Calculated properties

Compound  Symmetry  Theory  Result
TaWN  P4/nmm  r²SCAN  surface energy of the lowest termination of the easiest face 1.48 J/m²; work function of the lowest termination of the easiest face 2.60 eV
Zr8C4N3  C2/m  GGA-PBEsol  surface energy of the lowest termination of the easiest face 1.71 J/m²; work function of the lowest termination of the easiest face 2.80 eV
CaC12  P6/mmm  r2SCAN+rVV10  surface energy of the lowest termination of the easiest face 0.25 J/m²; work function of the lowest termination of the easiest face 3.54 eV
tetradymite-type Hf2PTe2  -  r2SCAN+rVV10  surface energy of the lowest termination of the easiest face 0.18 J/m²; work function of the lowest termination of the easiest face 5.04 eV
PaMgPt2  Fm-3m  r²SCAN  surface energy of the lowest termination of the easiest face 1.07 J/m²; work function of the lowest termination of the easiest face 3.49 eV
Ca2Ga3  Cmcm  r²SCAN  surface energy of the lowest termination of the easiest face 0.50 J/m²; work function of the lowest termination of the easiest face 2.79 eV
Zr6ON  R32  r²SCAN  surface energy of the lowest termination of the easiest face 1.64 J/m²; work function of the lowest termination of the easiest face 3.74 eV
La3O3Se  C2/m  r2SCAN+rVV10  surface energy of the lowest termination of the easiest face 0.66 J/m²